Simulation summary

Sb₂SSeI₂, atomically thin sheet / PBE+D3 / hole conductivity effective mass (directional harmonic mean): 2.315 mₑ
glaserite-type K₁.₅Na₀.₅SeO₄ in #164 / rVV10 (remark: doubtful) / hole conductivity effective mass (directional harmonic mean): 5.112 mₑ
cubic PTO / PBE+U / hole conductivity effective mass (directional harmonic mean): 0.457 mₑ
Li8PbO6 in R-3 / LDA (remark: doubtful) / hole conductivity effective mass (directional harmonic mean): 1.488 mₑ
ordered Hg₀.₅Zn₀.₅SnO₃ in #146 / PBE (remark: doubtful) / hole conductivity effective mass (directional harmonic mean): 2.950 mₑ
arsenic(III) sulfide in #12, constrained to the As₂Se₃ lattice / r2SCAN+rVV10 / hole conductivity effective mass (directional harmonic mean): 0.683 mₑ
titanium orthosilicate in #44 / r2SCAN (remark: doubtful) / hole conductivity effective mass (directional harmonic mean): 1.752 mₑ
ZrO2 in Pca21, +1% biaxial strain in the (001) plane / PBEsol / hole conductivity effective mass (directional harmonic mean): 1.892 mₑ / elastic strain energy: 3.042 meV per atom / mean biaxial stress (tension positive): 4.301 GPa
ZnSnO3 in C2/m, +0.75% shear strain between [100] and [010] / LDA (remark: doubtful) / hole conductivity effective mass (directional harmonic mean): 2.789 mₑ
ordered Ca₀.₅Sr₀.₅HfO₃ in #38 / PBE / hole conductivity effective mass (directional harmonic mean): 1.257 mₑ
yttrium scandate in #167, constrained to the YLuO₃ lattice / PBEsol / hole conductivity effective mass (directional harmonic mean): 0.773 mₑ
SnCO₄ in #12 / PW91 (remark: doubtful) / hole conductivity effective mass (directional harmonic mean): 2.268 mₑ